Computed values

At the mBEEF level, CaMnRhP₂ (I4̄m2) (uniaxial strain ∥ [100]: +1%) shows an average volume per atom of 15.7 Å³ per atom. According to PBEsol, RbPtH₂ (Cmcm) (remark: without LO-TO splitting) has a top zone-centre optical mode of 1619 1/cm. At the HSE06+D3(BJ) level, wurtzite BeSe shows a calculated band gap of 4.09 eV. Experiment gives BeSe (F-43m) a band gap of 4.0 eV. At the r2SCAN level, InGaAl₂N₄ (R3m) (biaxially strained by -3.6% in the (0001) plane) shows a lattice parameter along the a axis of 3.101 angstrom, a unit-cell edge length c of 32.38 angstrom, a calculated density of 5.439 g/cm3, a mean nearest-neighbour (NN) spacing of 1.907 angstrom, a shortest Ga–neighbor distance in the first coordination shell of 1.904 angstrom and a longest Ga bond length in the first coordination shell of 1.927 angstrom. According to SCAN, Na₂SrSiO₄ (I4̄2m) has an E_form of -2.74 eV per atom. At the PBEsol level, Cu₂InGaSe₂Te₂ (C2) (biaxially strained by -1.5% in the (001) plane) (remark: without LO-TO splitting) shows a top zone-centre optical mode of 222 1/cm. At the SOGGA level, TiW (Imma) shows a density of states N(E) averaged over approximately EF ± 0.2 eV of 1.141 states/eV per atom and a Fermi velocity averaged over the Fermi surface of 3.568 10⁵ m/s. At the N12 level, ordered Sn₀.₃Ge₀.₃Si₀.₄ (R3m) shows a density of states N(E) averaged over approximately EF ± 0.2 eV of 0.061 states/eV per atom.